Calculated properties

Formula & System & Functional & Remark & Result \\
\hline
aluminum-terminated CsCl-type NiAl(100) surface after adsorption of one oxygen atom per cell & lateral cell area of 131 Å² & r2SCAN & - & mean Al-O bond length at the interface with the substrate, added-atom bonds only 1.75 angstrom \\
L12 Al3Li(111) with 16.2 O atoms per nm², deposited at random and annealed & averaged over 2 independent structures, in-plane cell area 111 Å² & r2SCAN & - & mean Al-O bond length at the interface with the substrate, added-atom bonds only 1.79 angstrom; mean Li-O bond length at the interface with the substrate, added-atom bonds only 1.92 angstrom \\
fluorite PtAl2(110) with one adsorbed O atom per cell & 148 Å² surface cell & r2SCAN & - & mean Al-O bond length at the interface with the substrate, added-atom bonds only 1.72 angstrom \\
CsCl-type IrAl(110) with an ordered adlayer of one O atom per primitive surface cell & 1×1 surface unit cell & r2SCAN & the layer's order was imposed & mean Al-O bond length at the interface with the substrate, added-atom bonds only 1.80 angstrom; mean Ir-O bond length at the interface with the substrate, added-atom bonds only 2.15 angstrom \\